[r2SCAN+rVV10] MgNi8Zn10Ga2Ge3 (#8): bulk modulus = 139 GPa
[r2SCAN+rVV10] CsGaO2 (cesium gallium oxide) (#122): density = 5.57 g/cm³, energy above competing phases = -119 meV/atom, cohesive energy = 4.43 eV/atom
[DFT-r2SCAN] Th2CoGe2 (thorium cobalt germanide) (#12), (2 0 -1) face: surface energy = 1.1 J/m²
[DD-r2SCANH with spin-orbit coupling] beta-ZnB4O7: theoretical band gap = 9.6 eV